Computed values

silanol-terminated SiO2 (α-cristobalite, (101) face) with 4.9 single ≡Si–OH sites per nm², C atom (in C4H9Cl2HfO; bonded to O and 3 C) of the adsorbed product of the step O-HfCl3* + tBuOH → O-HfCl2(OtBu)* + HCl (earlier: HfCl4 binds at O-H and loses Cl as HCl), surface coverage 0.61 nm⁻²
functional: HSE06 ΔSCF on r²SCAN+rVV10 geometries
remark: not checked against measurements; the product may have lower forms
core-level C 1s binding-energy shift (relative to C bonded to O and 3 C in gaseous tBuOH): -0.15 eV